[r2SCAN+D3(BJ)] InGaAl3P5 [R3m]: hole conductivity effective mass (directional harmonic mean) = 0.360 m₀
[r²SCAN] ZnAl2SeTe3 [P1] (remark: doubtful): hole conductivity effective mass (directional harmonic mean) = 0.402 m₀
[LDA] K2LiAgThO4 [Cm] (remark: doubtful): hole conductivity effective mass (directional harmonic mean) = 3.857 m₀
[LDA+U] Hf2PbSiO8 [Cmm2]: hole conductivity effective mass (directional harmonic mean) = 1.953 m₀
[mBJ] Ba4Hf3PbO12 [P4/mmm]: hole conductivity effective mass (directional harmonic mean) = 0.620 m₀
[PBEsol] SrCa2Te3 [P-3m1]: hole conductivity effective mass (directional harmonic mean) = 0.309 m₀, Hill shear modulus = 23.93 GPa, Hill Young's modulus EH = 59.54 GPa, elastic constant C11 = 68.62 GPa, elastic constant C12 = 20.22 GPa
[HSE06] Ca2AlNbO6 [I4/m] (remark: doubtful): hole conductivity effective mass (directional harmonic mean) = 1.674 m₀
[r2SCAN+rVV10] BaSnWO6 [P312]: hole conductivity effective mass (directional harmonic mean) = 1.928 m₀